rev-vdW-DF2//r2SCAN+rVV10 gives the reaction Hf(NMe2)4 → C8H23HfN4* + H* (by C-H scission; Hf(NMe2)4 = tetrakis(dimethylamido)hafnium) at a full inhibitor layer of methanesulfonic acid (bound by MeSO3H → CH3SO3* + ½ H2; 6.1 per nm²) on bare W(110) (1.48 nm² cell) (remark: not checked against measurements; a product has no bond to the surface, and might desorb; includes a rearrangement of the surface; the inhibitors move aside, over an unknown barrier) a reaction energy (from the separated reactants to the adsorbed products) of -0.40 eV.
ωB97X-D3(BJ) gives gaseous Sc(OH)3⁻ (doublet, anion of: trihydroxoscandium) a zero-point energy of 0.968 eV, a lowest harmonic wavenumber of 122 cm-1 and a highest harmonic wavenumber of 3967 cm-1.
r²SCAN predicts that Re substituting for Mo at the Σ5 (310)[001] symmetric tilt grain boundary in bcc Mo (GB coverage: 1 Re/(0.31 nm²), loading: tension along the GB normal, T: 0 K, lateral lattice: fixed, bicrystal: 52 sites, min. width: 5.2 Å, GB spacing: 13 Å) (remark: not checked against measurements) has a change in the ideal tensile strength from the clean boundary's of -10.2 %.
r2SCAN ΔSCF gives an O atom (of a hydroxyl; neighbours Zn at 2.03 Å (which has 4 O), Zn at 2.09 Å (4 O), In at 2.15 Å (5 O); H at 0.980 Å; 0.98 Å from the defect) at interstitial H (charge +1; as a hydroxyl; nearest metals Zn at 2.4 Å, In at 2.5 Å, Zn at 2.8 Å, Zn at 2.9 Å and Ga at 3.2 Å) in amorphous InGaZnO4 of low density (4.75 g/cm³) (remark: a learned potential made the glass; includes a lasting rearrangement of the glass; without the cell's charged background, about 0.2 eV higher per unit of positive charge) a core-level O 1s binding-energy shift (relative to its element's mean in the defect-free film) of 1.36 eV.
r²SCAN gives phosphorus at the coherent Rh(111)//Ru(0001) interphase boundary (interface of 1:1 surface cells, lattices rotated 0° relative to each other, Ru strain components -0.6% and -0.6%, one Rh atom per 0.75 nm² replaced by the solute at 3.3 Å from the interface) (remark: not checked against measurements; an idealized interface, with no sites tried inside the Ru) a segregation energy from a substitutional site in bulk Rh (negative if bound) of -0.02 eV.
r2SCAN+rVV10 predicts that SrZrO3 perovskite (Pnma phase, (110) film biaxially strained by -2%) (remark: not checked against measurements) has an effective coordination number of Zr of 6, a largest displacement of Zr from its ideal site of 0.00 Å and a largest displacement of O from its ideal site of 0.48 Å.
RPBE ΔSCF on r2SCAN+rVV10 geometries predicts that a Cl atom (bonded to 3 Co of the surface) of reacted SiHCl3 (split into Cl2Si (on Co), H (on Co) and Cl (on Co)) on clean (0001) surface of cobalt (coverage = 1.19/nm2) (remark: not checked against measurements; other products may be lower) has a core-level Cl 2p3/2 binding-energy shift (relative to Cl bonded to Si in gaseous SiHCl3, after adding the adsorbate-free surface's work function) of -3.08 eV.
optB88-vdW//rev-vdW-DF2 predicts that the H-transfer step from adsorbed IrHCl2 to the Ir(111) surface, IrHCl2* → IrCl2* + H* (remark: the same calculation in rev-vdW-DF2 missed its lab check) has an activation barrier from the adsorbed reactant of 0.35 eV.
binary-encounter-Bethe (BEB) theory on Hartree-Fock orbitals with an ωB97M-V threshold gives gaseous ReOF5 (name: pentafluorooxorhenium) (remark: not checked against measurements; Hartree-Fock's electronic state may differ from DFT's) a total electron-impact ionization cross section at 15 eV of 0.0282 Å², a total electron-impact ionization cross section at 20 eV of 0.555 Å², a total electron-impact ionization cross section at 30 eV of 3.15 Å², a total electron-impact ionization cross section at 50 eV of 6.42 Å², a total electron-impact ionization cross section at 70 eV of 7.96 Å² and a total electron-impact ionization cross section at 100 eV of 8.84 Å².
ωB97M-V//ωB97X-D3(BJ) gives the gas-phase dissociation InBr3(py) → InBr2(py) + Br (py: pyridine) (remark: not checked against measurements) a bond dissociation energy at 0 K of 3.44 eV.
scalar-relativistic r2SCAN gives the Ar–Sn pair (neutral atoms, isolated) (lowest state found, E_int/Vnn, with Vnn the nuclear repulsion energy) (remark: not checked against measurements) a screening function (0.6 Å apart) of 0.0444, a screening function (0.7 Å apart) of 0.0307, a screening function (0.8 Å apart) of 0.0215, a screening function (0.9 Å apart) of 0.0156, a screening function (1 Å apart) of 0.0116 and a screening function (1.1 Å apart) of 0.00877.
rev-vdW-DF2 gives Rh(111) with adsorbed CH3C(CH)OH a net Bader charge on the adsorbate of -0.21 e, a work function change on adsorption (one adsorbate per 1.01 nm²) of -0.86 eV and a highest harmonic wavenumber of the adsorbate of 3511 cm-1.
r²SCAN gives vacancy-mediated magnesium diffusion on the gallium sublattice in monoclinic Ga2O3 (path: the lowest for long-range travel along one line, charge -4) (remark: the pair may not be bound; a rival form or path lies close; not checked against measurements) a migration volume (positive if pressure raises the barrier) of -3.1 Å³, a slope of the migration barrier with tensile biaxial strain in the (001) plane of 44 meV/% and a slope of the migration barrier with tensile strain under uniaxial stress along [100] of 96 meV/%.
HSE06-D3(BJ)//r2SCAN+rVV10 gives the reaction SiH2* → SiH* + H* (decomposition of an adsorbed fragment; the group's H moves to a surface Ge atom that is two bonds from its site) bridging the two atoms of one dimer (Ge and Ge) on otherwise clean Ge(001)-2×1 under −3.0% in-plane strain (lateral cell area of 2.41 nm²) (remark: r2SCAN+rVV10 missed its lab check on barriers; the surface rearranged as it relaxed) an activation barrier of 1.59 eV and a reverse barrier of 1.08 eV.
LDA predicts that hexagonal wurtzite Zn0.67Mg0.33O having Li on 4.17% of its cation sites and compensating vacancies on 2.08% of its O sites (stress-free, Zn30Mg16Li2O47 SQS supercell, one configuration) (remark: not checked against measurements) has a lattice constant a of 3.212 Å and a lattice constant c of 5.106 Å.
transition-state theory with Eckart tunneling on r2SCAN-D4//ωB97X-D3(BJ) predicts that the gas-phase ligand-exchange reaction BBr3 + Si2H6 → BHBr2 + SiH3SiH2Br (remark: not checked against measurements) has a log10 of the rate constant in cm³ molecule⁻¹ s⁻¹ (100 °C, high-pressure limit) of -25.4, a log10 of the rate constant in cm³ molecule⁻¹ s⁻¹ (200 °C, high-pressure limit) of -23.0, a log10 of the rate constant in cm³ molecule⁻¹ s⁻¹ (300 °C, high-pressure limit) of -21.5 and a log10 of the rate constant in cm³ molecule⁻¹ s⁻¹ (400 °C, high-pressure limit) of -20.4.
ωB97M-V//PBE0-D3(BJ) predicts that the gas-phase reaction AlH3(NEtMe2) + HF → AlH2F(NEtMe2) + H2 has a reaction enthalpy at 298 K of -182.9 kJ/mol, a Gibbs energy of reaction at 298 K and 1 bar of -175 kJ/mol, a Gibbs energy of reaction at 500 K and 1 bar of -170 kJ/mol and a Gibbs energy of reaction at 700 K and 1 bar of -166 kJ/mol.
r2SCAN ΔSCF on HSE06 geometries gives a Ga atom (bonded to 3 O at 1.83 to 1.86 Å and 1 In at 2.71 Å; 1.8 Å from the defect's centre; 1.1 Å into the amorphous In3GaZn2O8 from the interface) at an O vacancy (charge 0; 0.1 Å into the amorphous In3GaZn2O8 from the interface) in a stack of amorphous Al2O3 on amorphous In3GaZn2O8 (remark: atoms' shifts narrowly missed their lab check; one small model of the interface; not converged with the cell's size) a core-level Ga 2p binding-energy shift (relative to the same atom without the defect) of -0.13 eV.
transition-state theory on HSE06-D3(BJ)//r2SCAN+rVV10 gives MoCl5 adsorbed on a full inhibitor layer of iodoethane (bound by EtI + H* → C2H5* + HI; 4.5 per nm²), less one molecule per cell, on amorphous Al2O3 with 7.2 OH per 100 Å² of surface (A = 1.11 nm², P = 10 Pa) (remark: not checked against measurements; a better pose may have been missed; one patch of a glass that a learned potential made; the slab has a lower form; with estimated vibrations) a log10 of the equilibrium fractional coverage by the intact molecule, ignoring reactions (400 °C) of -7.3.
RPBE//r2SCAN+rVV10 predicts that the reaction Si2H6(g) → SiH3* + SiH3* (dissociative adsorption) at the two atoms of one dimer (bare Si and bare Si) on hydrogen-covered Si0.5Ge0.5 (001) surface with 2×1 periodicity, apart from the reaction site, with in-plane lattice constrained to silicon (ε = −2.0%) (lateral cell area of 2.36 nm²) (remark: r2SCAN+rVV10 missed its lab check on barriers; a lower path may exist; one random arrangement of the alloy) has an activation barrier (from the adsorbed state) of 0.65 eV, a transition-state energy (relative to the separated reactants) of 0.81 eV, a reverse barrier of 2.60 eV and an overall barrier (largest rise from any state to a later one) of 0.81 eV.
ωB97M(2)//PBE0-D3(BJ) gives the gas-phase reaction AlMe2(OtBu) → AlMe2 + OtBu (remark: not checked against measurements) a bond dissociation enthalpy at 298 K of 498.2 kJ/mol.
r2SCAN+rVV10 gives a surface Ru atom (bonded to 2 H and 9 Ru, and to O of the adsorbate; 0.1 Å above the adsorbate-free surface's top heavy atom; one of 3 alike) beside reacted O3 (split into H2O2 (with H2 from the slab, on Ru) and O (on Ru)) on H-covered Ru(0001) (θ = 1 ML, fcc sites) (coverage = 0.99/nm2) (remark: other products may be lower) a shortest bond length Ru-H of 1.86 Å, a longest bond length Ru-H of 1.87 Å, a shortest bond length Ru-Ru of 2.58 Å, a longest bond length Ru-Ru of 2.76 Å and a bond length Ru-O (to the adsorbate) of 2.05 Å.
PW6B95-D3(BJ)//ωB97X-D3(BJ) gives the gas-phase reaction HfCpCl3 + HOSiH2OSiH2OH → Hf(OSiH2OSiH2OH)Cl3 + CpH (path: direct proton transfer from the second OH; second reactant: a molecular model of a pair of neighbouring silanols; surface modeled: silica) (remark: not checked against measurements) a transition-state enthalpy at 298 K (relative to the separated reactants, singlet path, step 2 of 2) of 19.2 kJ/mol.
DD-r2SCAN gives Fe on Mg's site in MgO in Fm-3m (in its lowest form at each charge) (remark: not checked against measurements) a relaxation volume (charge -1, Fermi level at the valence band top) of 5.1 Å³ and a relaxation volume (charge -1, Fermi level at the conduction band bottom) of -5.3 Å³.
r2SCAN+rVV10 predicts that HfO2 (monoclinic, P21/c) (lattice-matched to the polar phase's (101) plane under +2% biaxial strain, in its own preferred orientation by energy) (remark: not checked against measurements) has an energy relative to the polar Pca21 film of 19.0 meV per formula unit.
r²SCAN predicts that Al substituting for Ti at the coincidence interface of C54 TiSi2(001) with Ta-terminated WC-type TaN(0001) (one solute atom per 1.38 nm², matched at 7:19 surface cells, rotated by 4.2°, TaN strained by -1.2% and -1.8%, with a the shortest axis and c the longest) (remark: not checked against measurements; an idealized interface, with no sites tried inside the TaN; the host has moments that may be an artifact; the conductor would break within itself first) has a free-surface segregation energy from a substitutional site in bulk TiSi2 (negative if bound) (solute on the TaN fracture surface) of -2.22 eV.
HSE predicts that the O_i–O_i center in baddeleyite (ZrO2) (energetically preferred configuration in each charge state) (remark: not checked against measurements) has a transition level above valence band (+2/+1) of 1.24 eV, a pressure coefficient of the transition level's height above the valence band (+2/+1) of 0 meV/GPa and a pressure coefficient of the transition level's depth below the conduction band (+2/+1) of -4 meV/GPa.
LAK + Boltzmann transport gives Si-terminated fluorite CoSi2(111) under a thin melt-quenched Ta layer (26 atoms/nm² layer, mean of 2 samples, as-cut d12 = 0.77 Å from top layer to next (Co) layer, surface cell 147 Å²) (remark: the same calculation in r2SCAN missed its lab check on pure metals; a learned potential made the layer; so thin a layer can crystallize, which makes the result depend on the cell) a diffuseness 1 - p of electron scattering (share of drift momentum lost, 0 if specular) of 0.715 and an added resistivity times thickness per surface of a thick film of 13.62 μΩ cm nm.
r2SCAN+rVV10 predicts that a surface Ni atom (bonded to 6 Al and 4 Ni, and to Si of the adsorbate; 0.1 Å below the adsorbate-free surface's top heavy atom) beside reacted SiMe2Cl2 (split into C2H6ClSi (on Al and Ni) and Cl (on Al and Ni)) on bare NiAl(110) (coverage 1.08 per nm²) (remark: other products may be lower) has a shortest bond length Ni-Al of 2.43 Å, a longest bond length Ni-Al of 2.50 Å, a shortest bond length Ni-Ni of 2.84 Å, a longest bond length Ni-Ni of 2.94 Å and a bond length Ni-Si (to the adsorbate) of 2.24 Å.
HSE predicts that the point defect Co_C in cubic diamond (C) (energetically preferred configuration in each charge state) has a change in formation energy at a hydrostatic volume change of -1.5% (charge 0) of 344 meV, a change in formation energy at a hydrostatic volume change of +1.5% (charge 0) of -336 meV, a change in formation energy at -2% biaxial strain in the (001) plane in the most favourable orientation (charge 0) of 652 meV, a change in formation energy at +2% biaxial strain in the (001) plane in the most favourable orientation (charge 0) of -914 meV, a change in formation energy at -1% strain under uniaxial stress along [110] in the most favourable orientation (charge 0) of 149 meV and a change in formation energy at +1% strain under uniaxial stress along [110] in the most favourable orientation (charge 0) of -304 meV.
r²SCAN gives Ca1 Ga2 in P6_3/mmc (DFT-r2SCAN optimised crystal structure) a mean Fermi velocity of 6.17 ×10⁵ m/s.
transition-state theory on HSE06-D3(BJ) on r2SCAN+rVV10 geometries gives one Cl atom on free-standing pristine hexagonal bilayer SiO2 (remark: not checked against measurements; the atom probably desorbs more easily than it passes; rough, by a factor of ten or more; no tunnelling) a log10 of the rate of crossing the barrier through the sheet in s⁻¹ (from where it lands, 25 °C) of -2.0 and a log10 of the rate of crossing the barrier through the sheet in s⁻¹ (from where it lands, 400 °C) of 5.3.